titanium silicocarbide MAX phase; r2SCAN; net magnetization: 0.00 Bohr magnetons per atom
Mn₂CdPb₂Se₃Br₄ [No. 12]; HSEsol; net magnetization: 0.00 Bohr magnetons per atom